HSE06 predicts that rhombohedral Sn$_2$Au in No. 166 (applied [11$\bar{2}$0]–[0001] shear of +1.5%) has a softest optical mode frequency at q = 0 (negative if unstable) of 100.2 cm-1.

MS2 predicts that tetragonal NiGe in No. 129 (-1.5% (110) biaxial strain) has a calculated band gap E$_g$ of 0.00 eV.